formula; space group; system; functional; result
Pt2YCa(110); Fm-3m; film 12.1 angstroms in thickness; r²SCAN; vacuum work function 3.0 eV
ordered Mg0.5Zn0.5S(001); Pnma; film 6.9 angstroms in thickness; HSE06; calculated Eg (direct) 3.825 eV
Cu4CoPt2; C2/m; -; PBEsol; total magnetic moment per atom 0.2 Bohr magnetons per atom
Mn5Si3-type Zr5Si3; P63/mcm; arsenic-on-silicon substitution (AsSi), 1/12 substitution; HSE06; substitutional energy -0.7 eV
In5Sn2Bi4; P2/m; -; PBEsol; "unit cell dimension a 8.347 Å; b 3.357 Å; c-axis lattice parameter 10.97 Å; mass density 8.914 g cm⁻³; mean nearest-neighbour distance 3.186 Å; lattice angle β of the conventional cell 93.15 deg"
Na3HS2O8; P21/c; nitrogen-on-oxygen substitution (NO) (site 2 of 8), 1/32 substitution; HSE06; "unit cell dimension a 8.728 Å; b 9.671 Å; c-axis lattice parameter 9.348 Å; ⟨dNN⟩ at the dopant site 1.047 Å; volumetric strain based on volume per atom 1.353 %"
In2Pt4YCa(11-20); P-6m2; film 4.5 angstroms in thickness; PBEsol; specific surface energy 1.2 J m-2
ordered Hf0.5Zr0.5S2; C2/c; -; HSE06+D3; "unit cell dimension a 12.04 Å; b 7.277 Å; c-axis lattice parameter 6.303 Å; mass density 4.788 g cm⁻³; mean nearest-neighbour distance 2.536 Å; lattice angle β of the conventional cell 90.01 deg"
Cr2Tl4F2I5Cl; C2/m; -; PBEsol; "N(E) within ~0.4 eV of EF 0.199 states/eV per atom; spin polarisation in the vicinity of the Fermi level 96.24 %; G_VRH 7.62 GPa; Young's modulus (Voigt–Reuss–Hill average) 20.99 GPa; ω_max(Γ) of the simulation cell 375.8 cm-1; largest single-site spin moment (m_max) 3.256 μB"
BeLiAs(11-20); P63mc; film 9.6 angstroms in thickness; PBEsol+D3(BJ); ionization energy 3.9 eV
HfAsP; P4/nmm; scandium-on-hafnium substitution (ScHf), 1/8 substitution; r²SCAN+SOC; N(E) within ~0.4 eV of EF 0.312 states/eV per atom
Pd4HfSc3; R-3m; -; r²SCAN+SOC; N(E) within ~0.2 eV of EF 0.654 states/eV per atom